Simulation summary

r2SCAN gives the (100) surface of La2Ni2Zn (Immm) (6.5 Å film) a surface energy of 1.01 J/m^2.
OFR2 predicts that In substituting for Ge in TiMoSiGe (Pmm2) (1 in 8) has a D(E) averaged from about 0.4 eV below to about 0.4 eV above EF of 0.682 states/eV per atom.